First-principles data

crystal & case & functional & remark & result \\
\hline
amorphous InGaZnO₄ & In atom (bonded to 6 O; 3.63 Å from the defect) at an O vacancy holding one H (charge -1; as H on metal; the missing O was bonded to 3 In and 1 Zn; nearest metals In at 2.1 Å, Zn at 2.3 Å, In at 2.5 Å, In at 2.8 Å and Ga at 3.0 Å) & DFT (r2SCAN) & not checked against measurements; a learned potential made the glass; it may ionize in a larger cell; metals trap two of the electrons, and in HSE06 such forms are almost never as stable as charge +1; includes a lasting rearrangement of the glass; without the cell's charged background, about 0.2 eV higher per unit of positive charge; with the core hole its sign may differ & initial-state In 1s core-level binding energy shift relative to the In average in the defect-free film 0.13 eV; initial-state ΔBE(In 1s) vs. the same atom without the defect 0.10 eV \\
RP Ba₂ZrO₄ & (001) film at -2% biaxial strain, space group Cmce, the ideal Ruddlesden-Popper cell's axes a ≤ b, single domain at 0 K and fixed strain & DFT (LDA) & not checked against measurements & mean zero-frequency dielectric permittivity ε(0) 31.3; out-of-plane static dielectric constant 22.5; total (electronic + ionic) dielectric constant along a 35.8; static εr along b 35.8; static permittivity εc 22.5 \\
AlN(10-10), with one F on each top Al and one H on each top N, after replacing 3.2 N per nm² by 3 F each & 0.93 nm² cell & r²SCAN+rVV10 & a rebuilt layer, which a real surface needn't reach & shift of the vacuum level from the unmodified surface, relative to the potential deep in the slab 1.12 eV \\
NH₃-assisted hydrolysis of the Si–O bond in the SiO₂ cluster model Si(OSiH₃)₂F-OSiH₃ in aqueous solution & 3 further explicit waters, etchant at 1 mol/L, associative path & PBE0-D3(BJ)/SMD//B3LYP-D4 & this method missed its lab check; in ωB97M-V/SMD it lies below a neighboring minimum, so is no barrier from that side & Gibbs energy ΔG at 25 °C of transition state 2 (2 hydrogen transfers) referenced to infinitely separated reactants 47.8 kJ mol⁻¹; Gibbs energy ΔG at 25 °C of transition state 3 (silicon–oxygen bond cleavage accompanied by hydrogen transfer) referenced to infinitely separated reactants 53.3 kJ mol⁻¹ \\
the 180° domain wall on (11-20) in R3c LiNbO3 & the Y wall, at +1% biaxial strain across the polar axis & LDA on r²SCAN+rVV10 geometries & not checked against measurements & domain wall formation energy per unit area 112.9 mJ/m²; activation energy per unit area for moving the entire domain wall one step 37.5 mJ/m² \\
the gas-phase dissociation AlMe(iPr) → Al(iPr) + CH3 & - & ωB97M-V//ωB97X-D3(BJ) & not checked against measurements & bond dissociation energy D_0 1.80 eV \\
the gas-phase dissociative electron attachment e⁻ + InMe(NEt2) → InMe + NEt2⁻ & - & ωB97M-V//ωB97X-D3(BJ) & not checked against measurements & minimum energy thermochemically required for the reaction at 0 K 0.36 eV \\
amorphous In-Ga-Zn oxide (In:Ga:Zn = 1:2:1) & O atom (bonded to 1 In and 2 Ga at 1.84 to 2.19 Å), defect-free, quenched sample 3 & LAK on r²SCAN geometries & such values missed their lab check; a learned potential made the glass & ¹⁷O quadrupole coupling C_Q (eQV_zz/h) 5.13 MHz \\